Simulation summary

We ran DD-PBE0 on HSE06 geometries on Ir on the Al site in α-aluminum oxide (charge -3, spin 1/2, about C1 symmetry, nucleus: Al with 6 O at 1.89 to 2.08 Å, 2.56 Å from the atom with the most spin) (remark: this charge is never the stable one) and found that its ²⁷Al C<sub>Q</sub> is 3.78 MHz and its atomic spin population (Voronoi partitioning) is 0.036 electrons.

When an ordered monolayer of the carboxylic acid C7HF5O2 (R-COOH → RCOO* + ½ H2, R = pentafluorophenyl) on clean Ag(111) (1-molecule cell, 2.78 molecules/nm²) is calculated with BEEF-vdW on rev-vdW-DF2 geometries (remark: not checked against measurements), the energy of reaction per attached molecule starting from the unfunctionalised substrate and the gas (negative if downhill) is -0.44 eV and the bare-surface work function Φ<sub>0</sub> is 4.65 eV.

We ran PBEsol on the band of the O-H stretch of hydrogen-bonded OH bonded to Si (the highest in wavenumber of 3 such; one mode per cell) at the reacting site after the step O-H* + Si(nPr)(OMe)3 → O-Si(OMe)3* + C3H8 on hydroxylated α-cristobalite SiO<sub>2</sub>(101) (single silanols, 4.9 OH/nm²) (in-plane cell area of 1.6 nm²) (remark: not checked against measurements; the product may have lower forms; rough, from few k-points) and found that its infrared band strength per cell, summed over the two in-plane axes is 710 km/mol.

We ran HSE06 on a-InGaZnO<sub>4</sub> with interstitial O (at a site where it rests at charge 0 as a peroxide ion, with O bonded to Ga at 2.04 Å, Zn at 2.16 Å, In at 2.27 Å, and O bonded to Ga at 2.06 Å, Ga at 2.15 Å, In at 2.42 Å) (remark: a learned potential made the glass; not checked against measurements, and a related check on crystals missed; a single hole may be bound too weakly; one site in one model; includes a lasting rearrangement of the glass; a lower form of another sort isn't counted) and found that its charge-state transition level (−/2−) under the CBM is 1.46 eV and its charge-state transition level (−/2−) referenced to the VBM is 1.12 eV.

We ran HSE06 ΔSCF on HSE06+D3(BJ) geometries on an S atom (bonded to 3 W at 2.37 to 2.38 Å; 3.2 Å from the defect's centre; 1.4 Å into the monolayer WS2 from the other interface) at an S vacancy (charge -1; spin moment 1 μB; 1.5 Å into the monolayer WS2 from the interface) in a stack of amorphous HfO2 on monolayer WS2 (remark: atoms' shifts narrowly missed their lab check; one small model of the interface; the mean of any spin-split line) and found that its S 2p BE shift vs. the same atom without the defect is -0.55 eV.

When a regular Si-O bond near the interface of Si<sub>4</sub>O<sub>5</sub>N<sub>2</sub> on Si(001) (1.4 Å into the amorphous Si4O5N2 from interface 1, total charge 0, reaction: among the atoms of Si-O + H2O, a step that breaks O-H and forms Si-O and O-H) is calculated with HISS (remark: one path at one site in one model; an end point may not be fully relaxed; not checked against measurements), the reaction energy, ΔE is 0.84 eV.

We ran rev-vdW-DF2 on the dissociation of SiCl<sub>3</sub>N(C(CH<sub>3</sub>)(NCH<sub>3</sub>))(CH<sub>3</sub>)* into SiCl<sub>2</sub>N(C(CH<sub>3</sub>)(NCH<sub>3</sub>))(CH<sub>3</sub>)* and Cl* on Co/Si-terminated CoSi<sub>2</sub>(110) (remark: the saddle is mainly another motion than the bond's breaking) and found that its breaking Si-Cl bond distance at the TS is 2.10 Å, its magnitude of the imaginary frequency at the transition state in the rigid-slab approximation is 89 1/cm, its net adsorbate charge at the transition state from Bader analysis is -0.30 e and its ZPE(TS) − ZPE(reactant state) is -0.02 eV.

When substitutional S in diamond cubic silicon (charge state +1, 1 unpaired electron) is calculated with PBEsol (partly with r2SCAN force constants) + T-matrix (remark: not checked against measurements; leaves out scattering by the defect's spin or reorientation; from a small supercell, whose images affect the defect strongly), the lowest resonant phonon-scattering frequency, sharp or broad, from the scattering phase shifts is 6.7 THz.

When an O atom (bonded to 2 In and 1 Ga at 1.96 to 2.07 Å) in amorphous In-Ga-Zn oxide (In:Ga:Zn = 3:1:1) (defect-free, quenched sample 5) is calculated with HSE06 on r2SCAN geometries (remark: such values missed their lab check; a learned potential made the glass), the ¹⁷O QCC (C_Q) is 5.19 MHz.

We ran r2SCAN+rVV10 on orthorhombic (oIII, Pca2_1) Hf<sub>0.5</sub>Zr<sub>0.5</sub>O<sub>2</sub> with 1.56% of its oxygen sites left vacant without charge compensation (ε = +2% (biaxial), (111) film, Hf<sub>16</sub>Zr<sub>16</sub>O<sub>63</sub> SQS supercell, uniform P reversal, spacer and polar layers trading places) (remark: not checked against measurements; another path to the same state is lower) and found that its polarization switching barrier is 80.0 meV per formula unit.

We ran HSE06 ΔSCF on a Si atom (bonded to 1 H at 1.63 Å, 3 Ge at 2.36 to 2.53 Å and 1 Si at 2.37 Å; bonded to the added H; 6.2 Å into the Si0.5Ge0.5 from the Si0.5Ge0.5/SiO2 interface at the channel's upper face) at interstitial H (charge -1; 7.2 Å into the Si0.5Ge0.5 from the Si0.5Ge0.5/SiO2 interface at the channel's upper face) in a stack of HfO<sub>2</sub>/SiO<sub>2</sub> on strained Si<sub>0.5</sub>Ge<sub>0.5</sub>(001) with the in-plane lattice constant of Si (remark: atoms' shifts narrowly missed their lab check; one small model of the interface; the alloy is an ordered stand-in; the frozen core made Si's shifts 12% too large in test molecules) and found that its Si 2p BE shift vs. the same atom without the defect is -0.40 eV.

When SiH<sub>3</sub>N(CH<sub>3</sub>)<sub>2</sub>* → N(CH<sub>3</sub>)<sub>2</sub>* + SiH<sub>3</sub>* on tetragonal MoSi<sub>2</sub>(112) (Si-terminated) with 8.1 CO/nm² preadsorbed (in-plane cell area 1.24 nm²) is calculated with harmonic transition-state theory on RPBE//rev-vdW-DF2 (remark: the surface itself rearranges; the layer rearranges into a lower form than its reference; the layer has a lower arrangement that the search missed; counts from the reactant's rearranged layer; the top may be too high, as its layer is in a higher form than the reactant's; may include a further rebuilding of the surface; may be too fast, as any rise to the separated fragments isn't counted; the reactant is unbound in this method, so this means little), the log10(k<sub>f</sub>/s⁻¹) at 200 °C is -28.3, the log10(k<sub>f</sub>/s⁻¹) at 300 °C is -21.6 and the log10(k<sub>f</sub>/s⁻¹) at 400 °C is -16.8.

We ran r²SCAN on a Zn atom (bonded to 4 O; 3.98 Å from the defect) at interstitial H (charge +1; as a hydroxyl; nearest metals Zn at 2.4 Å, Zn at 2.5 Å, Zn at 2.6 Å, Zn at 3.2 Å and Zn at 3.2 Å) in amorphous gallium-zinc oxide (1:2 Ga:Zn) (remark: such values missed their lab check; a learned potential made the glass) and found that its zinc-67 quadrupolar coupling C_Q is 17.9 MHz and its quadrupole asymmetry parameter η is 0.50.

We ran PBE0-D3(BJ)/SMD//B3LYP-D4 with no outer waters on the aqueous conversion of [Co(C2H8N2)3]²⁺ (octahedral, quartet, ligand bound by 6 amine N) to [Co(C2H8N2)3]²⁺ (octahedral, doublet, ligand bound by 6 amine N) (ligand, in any protonation state: ethylenediamine) (remark: not checked against measurements) and found that its ΔG°(25 °C) is 44.0 kJ mol⁻¹.

We ran RPBE//r2SCAN+rVV10 on the reaction Br* + H* → HBr(g) (recombinative desorption) at two bonded surface atoms (C-Br and C-H) on otherwise H-terminated diamond (110) surface (A = 1.07 nm² per surface cell) (remark: not checked against measurements; the surface rearranged as it relaxed) and found that its E<sub>rxn</sub> to fully separated products is 1.75 eV.

When an ordered monolayer of the phosphonic acid C12H27O3P (R-PO(OH)2 → RPO3* + H2, R = dodecyl) on bare Al(111) (4.15 molecules per nm², 2 per cell) is calculated with r2SCAN+rVV10 on rev-vdW-DF2 geometries (remark: not checked against measurements; a thicker slab binds a little more weakly), the energy of reaction per attached molecule starting from the unfunctionalised substrate and the gas (negative if downhill) is -4.26 eV.

When O diffusion along the coincidence interface of Ru(0001) with O-terminated α-quartz SiO2(0001) (surface cell ratio 13:4, misorientation 13.9°, ε1 = -0.9% and ε2 = -0.9% in SiO<sub>2</sub>) is calculated with r²SCAN (remark: this method missed its lab check; an idealized interface; some host atoms leave their sites in the lowest form; may depend on the cell's width), the activation enthalpy of diffusion in the [2-1-10] direction, including any defect formation enthalpy is 2.35 eV, the activation enthalpy of diffusion in the [01-10] direction, including any defect formation enthalpy is 2.35 eV, the minimum activation energy over directions, referenced to bulk diffusion is 1.22 eV and the Q<sub>gb</sub>,min − Q<sub>bulk</sub> + E<sub>seg</sub> is -2.20 eV.

We ran r²SCAN on an O atom (bonded to 3 In; 2.67 Å from the defect) at interstitial H (charge -1; as H on metal; nearest metals In at 1.8 Å, In at 1.9 Å, Zn at 2.9 Å, In at 3.0 Å and In at 3.2 Å) in amorphous In-Zn oxide (In:Zn = 2:1) (remark: such values missed their lab check; a learned potential made the glass; usually not the lowest form at this charge) and found that its ¹⁷O QCC (C_Q) is 4.54 MHz and its quadrupole asymmetry parameter η is 0.36.

When tetragonal SrTiO<sub>3</sub>(001) with SrO termination, initially bare, after exchange of 5.0 O/nm², each for 2 Cl (surface area of 1.21 nm² per cell) is calculated with r2SCAN+rVV10 (remark: a rebuilt layer, which a real surface needn't reach; from a provisional projection), the initial-state average ICOHP of the back bonds to O left unbroken, for surface Ti that gains 1 added Cl neighbors is -4.44 eV and the back-bond strength as mean ICOHP after modification, intact Ti–O bonds of surface Ti bonded to 1 added Cl is -4.88 eV.

When (V_N + H) near the interface of polar-oriented GaN with overlying Si<sub>3</sub>N<sub>4</sub> (Si<sub>3</sub>N<sub>4</sub>/GaN interface #2 (N-polar, (000-1)), 1.4 Å on the amorphous Si<sub>3</sub>N<sub>4</sub> side) is calculated with TASK (remark: one site in one model; one charge is only metastable; the passivant doesn't stay bonded at the defect; its depth differs with its charge; the same calculation in HSE06 missed its lab check), the E<sub>t</sub> − E<sub>v</sub> (+2/+1), GaN is 4.07 eV.

We ran DD-r2SCAN on Pt on the Zn site in wurtzite zinc oxide [P6<sub>3</sub>mc] (total spin moment of 0 μB in the 0 charge state and 1 μB in the -1 charge state, with a metastable structure in the 0 charge state) (remark: a lower electronic state was found; such values missed their lab check) and found that its relaxation energy in charge state 0, from the equilibrium geometry of charge state -1 is 0.89 eV, its Huang–Rhys factor in charge state 0, starting from the geometry of charge state -1 is 30, its accepting-mode phonon energy ħΩ for charge state 0, along the 0/-1 configuration coordinate is 25 meV, its relaxation energy in charge state -1, from the equilibrium geometry of charge state 0 is 1.04 eV, its Huang–Rhys factor in charge state -1, starting from the geometry of charge state 0 is 36 and its accepting-mode phonon energy ħΩ for charge state -1, along the 0/-1 configuration coordinate is 25 meV.

We ran harmonic transition-state theory on RPBE//rev-vdW-DF2 on SiH<sub>4</sub>* → SiH<sub>3</sub>* + H* on acac-precovered Mo(110) (1.7 acac/nm²) (1.75 nm² cell, acac: acetylacetonate) (remark: the layer rearranges into a higher form than its reference, and a lower one may exist; an adsorbed state may be short-lived; it may split as it lands; the search may have missed a lower arrangement of the layer; no saddle, as the path falls straight to the products) and found that its log10(k<sub>f</sub>/s⁻¹) at 200 °C is 13.0, its log10(k<sub>f</sub>/s⁻¹) at 300 °C is 13.0 and its log10(k<sub>f</sub>/s⁻¹) at 400 °C is 13.0.

We ran LAK on r2SCAN geometries on an O atom (bonded to 3 Ga; 3.62 Å from the defect) at interstitial H (charge -1; as H on metal; nearest metals In at 1.9 Å, In at 2.0 Å, Ga at 3.0 Å, Ga at 3.2 Å and In at 3.4 Å) in amorphous indium gallium zinc oxide with an atomic ratio of In:Ga:Zn = 2:3:1 (remark: such values missed their lab check; a learned potential made the glass; the structure isn't a minimum in HSE06; usually not the lowest form at this charge) and found that its ¹⁷O QCC (C_Q) is 5.48 MHz.

We ran HSE06 on interstitial O near the SiO<sub>2</sub>/Si(111) interface (bonded to 2 Si (charge 0) or 2 Si (charge -2), 0.7 Å into Si from interface 2) (remark: one site in one model; one charge is only metastable; its rebonding leaves an atom further out short of a bond; the defect moves or rebonds away from this site; its depth differs with its charge; this method missed its lab check) and found that its thermodynamic charge-state transition energy (0/-1) from the top of the silicon valence band is 3.26 eV, its energy from the 0/-1 defect level up to the conduction band minimum of silicon is -2.14 eV, its thermodynamic charge-state transition energy (0/-1) measured from the valence band top of amorphous SiO<sub>2</sub> is 6.90 eV, its E<sub>C</sub> − E<sub>t</sub> (0/-1, a-SiO<sub>2</sub>) is 0.57 eV, its thermodynamic charge-state transition energy (0/-2) from the top of the silicon valence band is 2.32 eV and its energy from the 0/-2 defect level up to the conduction band minimum of silicon is -1.20 eV.